Computed values

Al [Fm-3m], (110) surface, 12.8 Å film by rSCAN (remark: doubtful) → density of electronic states g(E) within roughly 0.2 eV on either side of the Fermi level 0.400 states/eV per atom
MnIrBr6 [C2/c] by vdW-DF-cx → magnetic moment 0.50 μ_B/atom